* amorphous phase of InGaZnO4 (3 K/ps quench), O atom (bonded to 2 In and 1 Zn; to 2 In, 1 Ga and 1 Zn without the defect; 3.68 Å from the defect) at interstitial H (charge -1; as H on metal; nearest metals Zn at 1.7 Å, Ga at 1.8 Å, Ga at 3.0 Å, Zn at 3.3 Å and Ga at 3.3 Å): HSE06 on r2SCAN geometries (remark: such values missed their lab check; a learned potential made the glass; usually not the lowest form at this charge; includes a lasting rearrangement of the glass) quadrupole coupling C_Q of ¹⁷O 4.33 MHz